Computed values

## 3C-SiC (F-43m), Sb on Si's site, charge +1, no free-carrier scattering, 1e20 defects/cm³
r2SCAN + T-matrix and Boltzmann transport results
remark: this method missed its lab check on dopants that give free carriers; the defect's scattering is probably a little low; may not be converged in the phonon mesh
lattice contribution to the thermal conductivity at 200 K: 274 W m⁻¹ K⁻¹
lattice contribution to the thermal conductivity at 400 K: 168 W m⁻¹ K⁻¹
lattice contribution to the thermal conductivity at 600 K: 122 W m⁻¹ K⁻¹

## ZB GaAs, P at an interstitial site, charge +1, no free-carrier scattering, 1e20 defects/cm³
PBEsol (partly with r2SCAN force constants) + T-matrix and Boltzmann transport results
remark: the same calculation in r2SCAN missed its lab check on dopants that give free carriers; the defect's scattering is probably a little low; from a small supercell, whose images affect the defect strongly
lattice contribution to the thermal conductivity at 200 K: 18.2 W m⁻¹ K⁻¹
lattice contribution to the thermal conductivity at 400 K: 11.4 W m⁻¹ K⁻¹
lattice contribution to the thermal conductivity at 600 K: 8.38 W m⁻¹ K⁻¹

## wurtzite AlN, H at an interstitial site, charge -1, no free-carrier scattering, 1e20 defects/cm³, averaged over directions
r2SCAN + T-matrix and Boltzmann transport results
remark: this method missed its lab check on dopants that give free carriers; the defect's scattering is probably a little low
lattice contribution to the thermal conductivity at 200 K: 476 W m⁻¹ K⁻¹
lattice contribution to the thermal conductivity at 400 K: 185 W m⁻¹ K⁻¹
lattice contribution to the thermal conductivity at 600 K: 116 W m⁻¹ K⁻¹

## β-Si3N4 (P63/m), C on N's site, 2c (on the threefold axis) N site, neutral, 1 unpaired electron, 1e20 defects/cm³, averaged over directions
r2SCAN + T-matrix and Boltzmann transport results
remark: this method missed its lab check; leaves out scattering by the defect's spin or reorientation; this method makes the pure crystal's conductivity far too high
lattice contribution to the thermal conductivity at 200 K: 309 W m⁻¹ K⁻¹
lattice contribution to the thermal conductivity at 400 K: 124 W m⁻¹ K⁻¹
lattice contribution to the thermal conductivity at 600 K: 75.7 W m⁻¹ K⁻¹

## diamond (C), Se on a lattice site, neutral, 1e20 defects/cm³
r2SCAN + T-matrix and Boltzmann transport results
remark: this method missed its lab check
lattice contribution to the thermal conductivity at 200 K: 546 W m⁻¹ K⁻¹
lattice contribution to the thermal conductivity at 400 K: 333 W m⁻¹ K⁻¹
lattice contribution to the thermal conductivity at 600 K: 316 W m⁻¹ K⁻¹

## ZnInGaO₄ (R3m), Li at an interstitial site, ordered model, charge +1, no free-carrier scattering, 1e20 defects/cm³, averaged over directions
HSE06 (partly with r2SCAN force constants) + T-matrix and Boltzmann transport results
remark: the same calculation in r2SCAN missed its lab check on dopants that give free carriers; the defect's scattering is probably a little low; the real, disordered material conducts heat much less well
lattice contribution to the thermal conductivity at 200 K: 37.0 W m⁻¹ K⁻¹
lattice contribution to the thermal conductivity at 400 K: 16.1 W m⁻¹ K⁻¹
lattice contribution to the thermal conductivity at 600 K: 10.3 W m⁻¹ K⁻¹

## zinc-blende InP (F4̄3m), Sc substituting for In, neutral, 1e20 defects/cm³
PBEsol (partly with r2SCAN force constants) + T-matrix and Boltzmann transport results
remark: the same calculation in r2SCAN missed its lab check
lattice contribution to the thermal conductivity at 200 K: 29.9 W m⁻¹ K⁻¹
lattice contribution to the thermal conductivity at 400 K: 17.0 W m⁻¹ K⁻¹
lattice contribution to the thermal conductivity at 600 K: 11.7 W m⁻¹ K⁻¹

## ZB InAs, N substituting for As, neutral, 1e20 defects/cm³
r2SCAN + T-matrix and Boltzmann transport results
remark: this method missed its lab check; the host's gap nearly or wholly closes in this functional
lattice contribution to the thermal conductivity at 200 K: 27.1 W m⁻¹ K⁻¹
lattice contribution to the thermal conductivity at 400 K: 13.6 W m⁻¹ K⁻¹
lattice contribution to the thermal conductivity at 600 K: 8.65 W m⁻¹ K⁻¹

## sapphire (Al₂O₃), Fe substituting for Al, charge +2, 3 unpaired electrons, no free-carrier scattering, 1e20 defects/cm³, averaged over directions
HSE06 (partly with r2SCAN force constants) + T-matrix and Boltzmann transport results
remark: the same calculation in r2SCAN missed its lab check on dopants that give free carriers; the defect's scattering is probably a little low; leaves out scattering by the defect's spin or reorientation
lattice contribution to the thermal conductivity at 200 K: 56.1 W m⁻¹ K⁻¹
lattice contribution to the thermal conductivity at 400 K: 22.9 W m⁻¹ K⁻¹
lattice contribution to the thermal conductivity at 600 K: 15.1 W m⁻¹ K⁻¹

## alpha-Ga₂O₃ (R3̄c), Fe at an interstitial site, charge +2, 4 unpaired electrons, no free-carrier scattering, 1e20 defects/cm³, averaged over directions
HSE06 (partly with r2SCAN force constants) + T-matrix and Boltzmann transport results
remark: the same calculation in r2SCAN missed its lab check on dopants that give free carriers; the defect's scattering is probably a little low; leaves out scattering by the defect's spin or reorientation
lattice contribution to the thermal conductivity at 200 K: 17.0 W m⁻¹ K⁻¹
lattice contribution to the thermal conductivity at 400 K: 8.82 W m⁻¹ K⁻¹
lattice contribution to the thermal conductivity at 600 K: 6.15 W m⁻¹ K⁻¹

## c-BN, Sb substituting for B, charge +2, no free-carrier scattering, 1e20 defects/cm³
PBEsol (partly with r2SCAN force constants) + T-matrix and Boltzmann transport results
remark: the same calculation in r2SCAN missed its lab check on dopants that give free carriers; the defect's scattering is probably a little low; from a small supercell, whose images affect the defect strongly
lattice contribution to the thermal conductivity at 200 K: 374 W m⁻¹ K⁻¹
lattice contribution to the thermal conductivity at 400 K: 291 W m⁻¹ K⁻¹
lattice contribution to the thermal conductivity at 600 K: 255 W m⁻¹ K⁻¹

## wurtzite GaN (P63mc), Gd on Ga's site, neutral, 1e20 defects/cm³, averaged over directions
HSE06 (partly with r2SCAN force constants) + T-matrix and Boltzmann transport results
remark: the same calculation in r2SCAN missed its lab check; from a small supercell, whose images affect the defect strongly
lattice contribution to the thermal conductivity at 200 K: 133 W m⁻¹ K⁻¹
lattice contribution to the thermal conductivity at 400 K: 80.0 W m⁻¹ K⁻¹
lattice contribution to the thermal conductivity at 600 K: 59.0 W m⁻¹ K⁻¹